Crystal	Symmetry	System	Functional	Result
WTiSn$_{2}$Se$_{8}$	C2/m	(001) plane strained biaxially by +1%, remaining dimensions unchanged	DFT-r2SCAN	average nearest-neighbor distance 2.584 Å; shortest Sn–X distance (X in the first shell) 2.755 Å; first-shell Sn bond distance (max.) 2.765 Å
CsDyS2	R-3m	on the lattice of CsLuS2	DFT-PBEsol	average nearest-neighbor distance 2.878 Å; average distance from the Dy site to its 6 nearest neighbors 2.713 Å
Sn$_{5}$Si$_{4}$C$_{3}$	Pm	fixed Ge$_{5}$Si$_{4}$C$_{3}$ cell	DFT-r2SCAN	average nearest-neighbor distance 1.965 Å
hexagonal PdTe	-	applied [0001]–[1$\bar{1}$00] shear of +1.12%	DFT-r2SCAN	average nearest-neighbor distance 2.798 Å; shortest Pd–X distance (X in the first shell) 2.796 Å; first-shell Pd bond distance (max.) 2.870 Å
chalcopyrite AgAlS$_{2}$	I$\bar{4}$2d	applied [110]–[001] shear of +3%	DFT-HSE06	average nearest-neighbor distance 2.333 Å; shortest Ag–X distance (X in the first shell) 2.565 Å; first-shell Ag bond distance (max.) 2.590 Å
TiWMoCo	Imm2	fixed TiNbMoCo cell	DFT-r2SCAN	average nearest-neighbor distance 2.666 Å; average distance from the W site to its 14 nearest neighbors 2.871 Å
W$_{3}$VO$_{8}$	Pm	fixed Ti$_{3}$VO$_{8}$ cell	DFT-PBEsol	average nearest-neighbor distance 1.860 Å; average distance from the W site to its 5 nearest neighbors 1.937 Å
MnRh$_{2}$Ga	Fm$\bar{3}$m	up-up-down-down spin configuration	DFT-PBEsol	average nearest-neighbor distance 2.585 Å